DFT results

We ran r2SCAN+rVV10 on orthorhombic BaLaCuS3 (barium lanthanum copper sulfide) (No. 62) and found that its ΔEf is -1.94 eV atom⁻¹. When tetragonal Y2TiZnAs2O2 (No. 115) is calculated with r2SCAN, the volume scaling exponent of the magnetic moment is 9.74 and the bulk modulus under hydrostatic loading is 85.8 GPa. When NaPbLaCl6 (P-31c) is calculated with r2SCAN+rVV10, the ⟨V_Bader⟩(Na) is 8.9 Å3, the ⟨V_Bader⟩(Pb) is 24.5 Å3, the ⟨V_Bader⟩(La) is 20.9 Å3 and the ⟨V_Bader⟩(Cl) is 35.0 Å3. When tetragonal RbNdSi(CN2)4 (No. 82) is calculated with HSE06 (remark: 4f levels left out), the calculated band-gap energy is 5.46 eV. We ran r2SCAN+U on monoclinic Cu2MnCl6 (copper manganese chloride) (No. 14) and found that its ΔEf is -0.97 eV atom⁻¹. When orthorhombic Cs2TiP2 (cesium titanium phosphide) (No. 72) is calculated with r2SCAN+rVV10, the effective mass of holes in the c direction is 0.16 m₀, the b-axis hole effective mass is 0.99 m₀ and the effective hole mass parallel to a is 2.6 m₀. We ran r2SCAN+rVV10 on RbBiMnSe3 (P21/m) and found that its mean Bader charge on rubidium atoms is 0.81 e, its mean Bader charge on bismuth atoms is 1.16 e, its mean Bader charge on manganese atoms is 1.03 e and its mean Bader charge on selenium atoms is -1.00 e. We ran r2SCAN+U on K2NiF6 (Fm-3m) and found that its electric field gradient (EFG) Vzz at potassium nuclei is 0.00 ×10²¹ V/m², its electric field gradient (EFG) Vzz at nickel nuclei is 0.00 ×10²¹ V/m², its electric field gradient (EFG) Vzz at fluorine nuclei is 21.2 ×10²¹ V/m² and its fluorine electric field gradient (EFG) asymmetry parameter is 0.00.